First-principles data

With r2SCAN molecular dynamics, we obtain for the recoil ejection of SiO from the surface of Si0.5Ge0.5(100)-(2×1) with one H per dimer atom plus 6.5 additional O per nm² (outward-normal kick to the whole SiO group incl. shared ligands, 1 Si-Ge, 2 Si-O and 1 O-Si bonds to the surface, Si 2.45 Å below the highest atom, 1.22 nm² cell, 0 K, one trajectory, 17.73 eV recoil) a surface-normal KE of SiO at 6.22 fs of 14.95 eV, a surface-normal KE of SiO at 13.17 fs of 10.48 eV, a surface-normal KE of SiO at 21.6 fs of 6.66 eV, a surface-normal KE of SiO at 32.1 fs of 3.97 eV, a surface-normal KE of SiO at 44.1 fs of 2.57 eV and a surface-normal KE of SiO at 61.56 fs of 1.76 eV. With HSE06 on r2SCAN geometries, we obtain for a Zn atom (bonded to 4 O; 3.67 Å from the defect) at an O vacancy (charge 0; the missing O was bonded to 2 In and 2 Zn; nearest metals Zn at 1.8 Å, In at 2.2 Å, In at 2.2 Å, Zn at 2.4 Å and Zn at 3.1 Å) in In-Zn-O in the amorphous phase (In:Zn at. ratio 1:3) (remark: such values missed their lab check; a learned potential made the glass; it may ionize in a larger cell) a zinc-67 quadrupolar coupling C_Q of -20.3 MHz. Calculations on gaseous Pt(OAc) (name: (acetato)platinum) with binary-encounter-Bethe (BEB) theory on Hartree-Fock orbitals with an ωB97M-V threshold (remark: not checked against measurements; its ionization threshold is unsure) yield an electron collisional ionisation rate coefficient in a Maxwellian plasma with kT_e = 2 eV of 3.9e-16 m³/s and an electron collisional ionisation rate coefficient in a Maxwellian plasma with kT_e = 3 eV of 2.9e-15 m³/s. With LAK ΔSCF on r2SCAN geometries, we obtain for an O atom (neighbours Ga at 1.85 Å (which has 4 O), Zn at 2.03 Å (4 O), Zn at 2.04 Å (4 O), Zn at 2.07 Å (5 O)) in amorphous Ga-Zn oxide (Ga:Zn = 1:1) (defect-free, quenched sample 8) (remark: not checked against measurements; a learned potential made the glass) an O 1s core-level binding energy shift relative to the O average in the defect-free film of 0.04 eV. Calculations on randomly placed Ni atoms on W sites in W (space group Im-3m) (3.0 per 100 lattice sites, atoms at rest, averaged over directions) with r2SCAN + Kubo-Greenwood on PBEsol geometries yield a residual resistivity ρ_0 of 20.4 micro-ohm cm and a residual resistivity per unit defect concentration of 6.8 μΩ cm per % of sites. With HSE06-D3(BJ)//r2SCAN+rVV10, we obtain for the reaction BH3(g) → BH2* + H* (dissociative adsorption) at the two atoms of one dimer (bare Si and bare Si) on otherwise hydrogen-terminated Si(001) 2x1 surface (in-plane supercell area 2.36 nm²) (remark: r2SCAN+rVV10 missed its lab check on barriers; a higher saddle may lie on the way; the saddle covers only a later part of the step; the saddle covers only part of the step) a reverse activation energy of 0.04 eV. Calculations on a hydroxyl's O at interstitial H (charge +1) in In-Zn-O in the amorphous phase (In:Zn at. ratio 1:1) with r2SCAN with a full core hole (remark: such values missed their lab check; a learned potential made the glass; some sites aren't minima in HSE06; some sites include a lasting rearrangement of the glass) yield an O K-edge XAS centroid (528–548 eV, 1 eV broadening, calibrated to the measured ZnO peak), averaged over the 9 sites bonded to 2 In and 1 Zn of 539.32 eV, a centroid of the O K-edge X-ray absorption spectrum between 528 and 548 eV, broadened by 1 eV, aligned to the experimental peak of ZnO and averaged over the 8 sites where O is coordinated by 3 In of 539.31 eV, an O K-edge XAS centroid (528–548 eV, 1 eV broadening, calibrated to the measured ZnO peak), averaged over the 6 sites bonded to 1 In and 2 Zn of 539.40 eV, a centroid of the O K-edge X-ray absorption spectrum between 528 and 548 eV, broadened by 1 eV, aligned to the experimental peak of ZnO and averaged over the 4 sites where O is coordinated by 3 Zn of 539.39 eV, an average defect-induced shift in the oxygen K-edge absorption onset over 28 sites, each referenced to the same atom without the defect of 1.83 eV and a displacement of the oxygen K-edge absorption threshold energy from the same atom's defect-free value, minimum over 28 sites of 0.91 eV. With HSE06 hybrid DFT, we obtain for H_i near the SiO2/4H-SiC interface on the polar c-plane faces (3.1 Å past interface 2 into amorphous SiO2 on the 4H-SiC(000-1) C face, bonds to 1 O when charged +1, to 1 O when charged -1) (remark: one site in one model; its rebonding leaves an atom further out short of a bond; the H stays a proton, with its electrons on the stack's own atoms) a total spin moment in charge state -1 of 0.00 Bohr magnetons, a nearest-neighbour distance of the H atom (H–O), q = -1 of 0.960 Å and an IAO charge of the H atom, charge state -1 of 0.40 e. Calculations on CO* dissociation to C* and O* on Ir(111) at a precoverage of 3.9 CO nm⁻² (slab cell with a surface area of 1.03 nm²) with r2SCAN+rVV10//rev-vdW-DF2 (remark: not checked against measurements) yield a ΔE_r (each adsorbed species calculated separately) of 1.11 eV. Calculations on the reaction Ru(hfac)2(CO)2* → Ru(hfac)(CO)2* + hfac* on Ru(0001) precovered with 5.0 H per nm² (1.59 nm² cell, hfac: hexafluoroacetylacetonate) with RPBE//rev-vdW-DF2 (remark: the search may have missed a lower arrangement of the layer; any barrier to entering the layer is left out; DFT didn't follow the whole path; the top lies below the separated reactants or products) yield a transition-state energy referenced to the vapour-phase reactant of 1.24 eV. With transition-state theory on RPBE//r2SCAN+rVV10, we obtain for the etch step (*N)2SiF2 + HF(g) + HF(g) → (*N)SiF3 + *NH + HF(g) (HF breaking the Si-N back bond, with a second HF as the proton's relay; once the site has reacted with 1 HF) on (10-10) face of beta-Si3N4 carrying 4.5 NH2 and 4.5 NH groups per square nanometer (A_cell = 1.32 nm²) (remark: r2SCAN+rVV10 missed its lab check on barriers; a higher saddle may lie on the way; a proton is already shared or passed in the adsorbed state) a log₁₀ of the surface reaction rate constant k (s⁻¹) from the adsorbed state at 25 °C of -21.6, a log₁₀ of the surface reaction rate constant k (s⁻¹) from the adsorbed state at 250 °C of -6.9 and a log₁₀ of the surface reaction rate constant k (s⁻¹) from the adsorbed state at 600 °C of 1.0. With HSE06 on r2SCAN geometries, we obtain for BP (F-43m) with a substitutional tellurium concentration of 1.3×10²¹ cm⁻³ (3.12% of the phosphorus sublattice) (neutral dopants in a periodic supercell, undoped r2SCAN lattice parameters, without SOC) (remark: this method missed its lab check) a calculated E_g(doped) − E_g(undoped), taken between host-like band edges of -0.079 eV. With r2SCAN meta-GGA, we obtain for the 12 Zn atoms in amorphous In-Ga-Zn oxide (In:Ga:Zn = 4:1:1) (defect-free, quenched sample 7) (remark: not checked against measurements; a learned potential made the glass) a site-to-site standard deviation of the initial-state zinc 1s core-level shift of 0.25 eV, a minimum initial-state ΔBE(Zn 1s) referenced to the average BE of -0.39 eV and a max. initial-state Zn 1s BE shift (vs. the mean of these Zn atoms) of 0.42 eV. Calculations on an O atom (bonded to 2 In and 2 Zn; 2.55 Å from the defect) at interstitial H (charge -1; as a hydroxyl; nearest metals Ga at 2.4 Å, Zn at 2.5 Å, In at 2.6 Å, Zn at 2.8 Å and Zn at 2.8 Å) in amorphous In-Ga-Zn oxide (In:Ga:Zn = 1:3:2) with r2SCAN meta-GGA (remark: not checked against measurements; a learned potential made the glass; metals trap two of the electrons, and in HSE06 such forms are almost never as stable as charge +1; without the cell's charged background, about 0.2 eV higher per unit of positive charge; with the core hole its sign may differ) yield an O 1s binding energy shift without final-state effects, relative to the O average in the defect-free film of -0.01 eV and an initial-state O 1s core-level binding energy shift relative to the same atom in the defect-free structure of 0.18 eV. With r2SCAN meta-GGA, we obtain for the 11 O atoms (those within 4 Å of the defect) at an O vacancy (charge 0; the missing O was bonded to 2 In and 1 Ga; nearest metals In at 1.5 Å, In at 1.8 Å, Ga at 2.2 Å, In at 3.6 Å and Ga at 3.7 Å) in amorphous In-Ga-Zn oxide (In:Ga:Zn = 3:2:1) (remark: not checked against measurements; a learned potential made the glass; the structure isn't a minimum in HSE06) a mean initial-state O 1s core-level shift (CLS) in binding energy vs. the same atoms without the defect of 0.23 eV. Calculations on Co substituting for Mg in MgZn7Se8 (space group F-43m, no. 216) (ordered alloy, under the most favorable growth conditions for the defect, Δμ_Co = -0.13 eV and Δμ_Mg = -2.42 eV relative to the elemental phases) with r2SCAN with HSE06 band edges (remark: not checked against measurements) yield a formation energy (charge 0, Fermi level at VBM) of -0.12 eV, a formation energy (charge -1, Fermi level at VBM) of 2.23 eV and a formation energy with the Fermi level at midgap of -0.12 eV. Calculations on a Zn atom (bonded to 5 O; 3.38 Å from the defect) at interstitial H (charge -1; as a hydroxyl; nearest metals Zn at 2.4 Å, In at 2.4 Å, Zn at 2.4 Å, In at 2.5 Å and Zn at 2.9 Å) in a-In–Ga–Zn–O with cation ratio In:Ga:Zn = 5:1:6 with r2SCAN meta-GGA (remark: not checked against measurements; a learned potential made the glass; the structure isn't a minimum in HSE06; it may ionize in a larger cell; metals trap two of the electrons, and in HSE06 such forms are almost never as stable as charge +1; without the cell's charged background, about 0.2 eV higher per unit of positive charge; with the core hole its sign may differ) yield a Zn 1s binding energy shift without final-state effects, relative to the Zn average in the defect-free film of 0.04 eV and an initial-state Zn 1s core-level binding energy shift relative to the same atom in the defect-free structure of -0.03 eV. Calculations on a substitutional vanadium dopant next to a Ni vacancy in fcc nickel (minimum-energy geometry along the jump path) with RPBE (remark: this method missed its lab check) yield a lowest principal value of the force dipole tensor (positive when it dilates the crystal) of -4.1 eV, a median of the three elastic dipole tensor eigenvalues (positive when the crystal tends to expand) of -2.9 eV and a largest eigenvalue of the defect force-dipole tensor (positive when the defect expands the lattice) of -2.8 eV. Calculations on the 3C polytype of SiC (F-43m) with thallium substituting for 3.12% of the carbon at a dopant density of 1.5×10²¹ cm⁻³ (neutral dopants in a periodic supercell, undoped r2SCAN lattice parameters, without SOC) with r2SCAN meta-GGA (remark: not checked against measurements) yield an unfolded valence-band group velocity relative to the undoped host at the one-hole-per-dopant Fermi level of 0.94, a retained unfolding weight (valence band, at the level for 1 hole per dopant) of 68 %, a fraction of valence-band states on Tl at the Fermi energy set by one hole per dopant of 0.9 % and a share of the band on the replaced atom before doping, valence band, at the level that one hole per dopant would reach of 2.3 %. Calculations on Al substituting for Zr in hafnium zirconate (HfZrO4) (space group Pc, no. 7) (polar orthorhombic phase, Hf and Zr in alternate (001) planes, charge -1, C1 symmetry, atom: the defect's Al, with 6 O as neighbours) with r2SCAN meta-GGA yield an on-site force constant along the stiffest axis (all other atoms fixed) of 13.7 eV/Å², a self-force constant along the middle principal axis with the rest of the lattice frozen of 11.4 eV/Å² and a minimum principal value of the onsite force-constant tensor Φ_ii (all other atoms clamped) of 10.7 eV/Å². With ωB97X-D3(BJ), we obtain for the pre-reaction complex of the gas-phase ligand exchange Ga(C2H5)(CH3)2 + Zn(C2H5)2 → Ga(C2H5)2(CH3) + Zn(C2H5)(CH3) (spin singlet) a S − ΣS(free reactants) at 298 K, 1 bar of -194.9 J/(mol K) and a sum of Hirshfeld charges on the atoms of the first reactant of -0.10 e. With ωB97M-V/SMD//B3LYP-D4, we obtain for the first intermediate in the aqueous oxidation of the Si-H bond of SiH(NH2)2-H (a cluster model of hydrogen-rich nitride or polysilazane) by HO2⁻ (3 further explicit waters, etchant at 1 mol/L, multistep oxidation; at this point: adduct) a Si-H Wiberg bond order (bond to the leaving group) of 0.82, a central Si atomic charge (IAO) of 1.28 e, a net atomic charge of the leaving H from IAO population analysis of -0.25 e and a Si-O Wiberg bond order (new bond) of 0.48. Calculations on interstitial hydrogen close to the interface between pseudomorphic In0.5Ga0.5P and GaAs(001) (4.2 Å from interface 1 toward the GaAs bulk, bonded to 1 As and 1 Ga when q = +1, to 1 Ga when q = -1) with r2SCAN meta-GGA (remark: one site in one model; the same calculation in HSE06 missed its lab check) yield an effective electron correlation energy, U_eff, of the defect in charge state 0 of -0.67 eV. With harmonic transition-state theory on optB88-vdW//rev-vdW-DF2, we obtain for the reaction RhCl(PF3)2* → Rh(PF3)2* + Cl* on Rh(111) precovered with 15.9 Zn per nm² (1.57 nm² cell) (remark: the same calculation in rev-vdW-DF2 missed its lab check on clean surfaces' barriers; may be too fast, as any rise to the separated fragments isn't counted) a base-10 logarithm of the reactive sticking coefficient at 300 °C of 0.0.